First-principles data

When C5H14AsF3O2P2 (P-1) is calculated with r2SCAN+rVV10, the energy separation between the two highest valence bands is 0.00 eV.
When cubic Be4B6O12Se (#217) is calculated with r²SCAN, the energy separation between the two highest valence bands is 0.00 eV.
We ran r2SCAN+rVV10 on C26H37ClO6SSi (P1) and found that its energy separation between the two highest valence bands is 0.18 eV.
We ran r²SCAN on orthorhombic HfCaF6 (#67) and found that its energy separation between the two highest valence bands is 0.06 eV.
When tetragonal CaRb2F4 (#139) is calculated with r²SCAN, the energy separation between the two highest valence bands is 0.00 eV.
When tetragonal Mg2Rb3Br2Cl5 (#139) is calculated with r2SCAN+rVV10, the energy separation between the two highest valence bands is 0.00 eV.
We ran r²SCAN on rhombohedral Ag3Na2KP2 (#166) and found that its energy separation between the two highest valence bands is 0.00 eV.
When LiTlAgCl3 (P21/m) is calculated with r2SCAN+rVV10, the energy separation between the two highest valence bands is 0.00 eV.
When tetragonal SrGeF4 (#129) is calculated with r2SCAN+rVV10, the energy separation between the two highest valence bands is 0.00 eV.
When monoclinic potassium thorium phosphate (KTh2(PO4)3) (#15) is calculated with r²SCAN, the energy separation between the two highest valence bands is 0.00 eV.
When trigonal ordered W0.5Mo0.5Se2 (#164) is calculated with r2SCAN+rVV10, the energy separation between the two highest valence bands is 0.09 eV.
When rhombohedral Ca3Na3IO8 (#166) is calculated with r²SCAN, the energy separation between the two highest valence bands is 0.00 eV.
We ran r2SCAN+rVV10 on trigonal SmNdGeBr2 (#156) and found that its energy separation between the two highest valence bands is 0.00 eV.
When triclinic C22H32CdN12O10 (#2) is calculated with r2SCAN+rVV10, the energy separation between the two highest valence bands is 0.00 eV.
We ran r2SCAN+rVV10 on monoclinic Bi4Al2Ba3 (#15) and found that its energy separation between the two highest valence bands is 0.33 eV.
We ran r2SCAN+rVV10 on C2H6O6Sr (P212121) and found that its energy separation between the two highest valence bands is 0.00 eV.
When rhombohedral Sr2TlNaBr6 (#146) is calculated with r2SCAN+rVV10, the energy separation between the two highest valence bands is 0.67 eV.
We ran r²SCAN on PbYCuO3 (Cmcm) and found that its energy separation between the two highest valence bands is 0.00 eV.
We ran r²SCAN on monoclinic SrLiBO3 (#14) and found that its energy separation between the two highest valence bands is 0.00 eV.
We ran r²SCAN on tetragonal cadmium(II) oxide (CdO) (#87) and found that its energy separation between the two highest valence bands is 0.11 eV.
When orthorhombic silver niobium oxide (AgNbO3) (#57) is calculated with r²SCAN, the energy separation between the two highest valence bands is 0.00 eV.
We ran r²SCAN on monoclinic Sc2Ag3YSe6 (#12) and found that its energy separation between the two highest valence bands is 0.00 eV.
When trigonal NaRbPH (#156) is calculated with r2SCAN+rVV10, the energy separation between the two highest valence bands is 0.00 eV.
When HgCdSe2 (Pmn21) is calculated with r2SCAN+rVV10, the energy separation between the two highest valence bands is 0.00 eV.
When tetragonal AlGaCdS4 (#82) is calculated with r²SCAN, the energy separation between the two highest valence bands is 0.00 eV.
We ran r2SCAN+rVV10 on triclinic C8H12Cd2O11 (#2) and found that its energy separation between the two highest valence bands is 0.02 eV.
When monoclinic C12H15FN2O4 (#5) is calculated with r2SCAN+rVV10, the energy separation between the two highest valence bands is 0.00 eV.
When tetragonal GaSr2O3Cl (#129) is calculated with r²SCAN, the energy separation between the two highest valence bands is 0.00 eV.
We ran r2SCAN+rVV10 on Cs2BaSrBr6 (P21/c) and found that its energy separation between the two highest valence bands is 0.00 eV.
We ran r²SCAN on double perovskite MgLaNaTeO6 and found that its energy separation between the two highest valence bands is 0.00 eV.
When monoclinic SrCPH6I3 (#6) is calculated with r²SCAN, the energy separation between the two highest valence bands is 0.02 eV.
We ran r2SCAN+rVV10 on tetragonal SnSrCl4 (#119) and found that its energy separation between the two highest valence bands is 2.16 eV.